{"compound": "rhombohedral In3GaAl4O12", "space_group": "R3", "system": "external pressure of 10 GPa", "method": "HSE06 hybrid DFT", "calculated band gap [eV]": 4.73}
{"compound": "trigonal InGaSb2", "space_group": "P3m1", "system": "+3% strain along the [1-100] axis, no transverse cell relaxation", "experiment": "unstrained Ga0.5In0.5Sb (alloy, F-43m): band gap 0.43 eV", "method": "DFT (PBE)", "calculated band gap [eV]": 0.00}
{"compound": "trigonal Ga4Se3S", "space_group": "P3m1", "method": "PBE+D2", "calculated band gap [eV]": 0.93}
{"compound": "SbInSe2Te", "space_group": "R3m", "method": "PBE+D3(BJ)+SOC", "calculated band gap [eV]": 0.00}
{"compound": "cubic MoO3", "experiment": "MoO3 (Pnma): band gap 2.9 eV (crystalline)", "method": "DFT (PBEsol)", "calculated band gap [eV]": 0.00}
{"compound": "CaH4ZnO4", "system": "2D sheet", "method": "r2SCAN meta-GGA", "calculated band gap [eV]": 3.55}
{"compound": "SnSiS4", "space_group": "P-4m2", "method": "GW (G₀W₀@PBE)", "calculated band gap [eV]": 2.48}
{"compound": "ZrSn3S8", "system": "sheet", "method": "HSE06@PBE", "calculated band gap [eV]": 1.69}